First-principles data

HSE12 predicts that the (001) face of CoPSe (Pbca, #61) (11.1 Å film) has an electron affinity of 4.04 eV.
DFT-HSE06 gives the (110) face of ordered In0.5Ga0.5Sb (Pmc21, #26) (3.9 Å film) an electron affinity of 3.47 eV.
HISS predicts that a neutral indium-site vacancy in a sheet of ordered In0.25Ga0.75Se (32-atom cell) (remark: doubtful) has an electron affinity of 5.94 eV.
DFT-r2SCAN gives the (100) face of Ti2VO6 (Pnnm, #58) (4.7 Å film) an electron affinity of 5.37 eV.
DFT-PBEsol gives the (001) surface of Ca2NF (Fd-3m) (7.4 Å film) an electron affinity of 1.59 eV.
DFT-HSE06 predicts that the (110) face of La2PtN2 (I4/mmm, #139) (10.5 Å film) has an electron affinity of 2.67 eV.
HSEsol gives the (100) face of MgHg2Zn2Te5 (I-4m2, #119) (6.7 Å film) an electron affinity of 3.81 eV.
DFT (LDA) predicts that the (010) face of Pb5S2SeTe2 (Imm2, #44) (9.3 Å film) has an electron affinity of 4.06 eV.
HSE06+D3 gives a sheet of Hf3ZrTiSe10 (Cm) (1 layer) an electron affinity of 4.99 eV.
DFT-r2SCAN predicts that the (100) face of Fr2TaOCl5 (I4mm, #107) (7.1 Å film) has an electron affinity of 3.67 eV.
DFT-HSE06 predicts that the (101) surface of Ca3Ga2O6 (I4/mmm) (3.7 Å film) has an electron affinity of 2.84 eV.
r²SCAN+D3(BJ) gives a sheet of USb2O6 (C2/m) (2 layers) an electron affinity of 4.32 eV.
DFT (LDA) gives the (11-20) face of CaHfO3 (R-3, #148) (11.0 Å film) an electron affinity of 2.59 eV.
HISS+SOC gives the (100) surface of Cs2TlCl5 (I4mm) (11.6 Å film) an electron affinity of 4.29 eV.
DFT (LDA) gives the (100) face of Zn2GaPN4 (I-4, #82) (6.7 Å film) (remark: doubtful: the cell's symmetry or starting geometry may have kept it from a lower structure) an electron affinity of 6.14 eV.
DFT-r2SCAN gives the (010) face of Ag2Te2S (C2/m, #12) (4.2 Å film) an electron affinity of 5.26 eV.
DFT-HSE06 gives the (010) surface of In2AlSb3 (Imm2) (6.8 Å film) an electron affinity of 4.29 eV.
HISS gives Te substituting for Se in a sheet of Ni2SeS3 (1 in 6) (remark: doubtful) an electron affinity of 5.03 eV.
DFT-HSE06 gives the (11-20) face of Cs2K2HgSb2 (R-3m, #166) (9.1 Å film) an electron affinity of 2.13 eV.
DFT-r2SCAN predicts that the (11-20) face of LiN3 (R-3m, #166) (6.5 Å film) has an electron affinity of 1.98 eV.
DFT-HSE06 gives the (11-20) face of HgZn3STe3 (P3m1, #156) (6.4 Å film) an electron affinity of 3.40 eV.
r²SCAN+D3(BJ) predicts that the (100) face of CaMgSb2 (Pmmn, #59) (8.7 Å film) has an electron affinity of 3.64 eV.
r²SCAN+D4 predicts that the (100) face of Hg3STe2 (Imm2, #44) (11.2 Å film) has an electron affinity of 4.53 eV.
HSE12s gives a neutral silicon-site vacancy in a sheet of AlPSiS (48-atom cell) (remark: doubtful) an electron affinity of 5.63 eV.
DFT-HSE06 predicts that the (010) surface of Li2NbO3 (C2/m) (8.8 Å film) has an electron affinity of 2.36 eV.
DFT-PBEsol predicts that the (001) face of BaTeSe2 (C2/c, #15) (3.6 Å film) has an electron affinity of 3.44 eV.
DFT-PBEsol predicts that a 2D sheet of ordered SnTe0.25S1.75 (remark: doubtful) has an electron affinity of 5.45 eV.
HISS gives the (10-10) face of CsInBr3 (R-3, #148) (9.4 Å film) an electron affinity of 3.93 eV.
N12-SX gives a 2D sheet of Ta2Cr2O11 (R-3m, #166) (1 layer) an electron affinity of 6.18 eV.
DFT-HSE06 gives the (11-20) surface of BaSrTe2 (R3m) (9.4 Å film) an electron affinity of 2.07 eV.
HISS predicts that a slab cut parallel to the (100) plane of CsCdAs (about 9 Å thick (on the ordered crystal's own axes), with Bi for the outermost As) has an electron affinity of 2.40 eV.
HISS gives the (110) face of SrCO3 (Ama2, #40) (10.7 Å film) an electron affinity of 0.95 eV.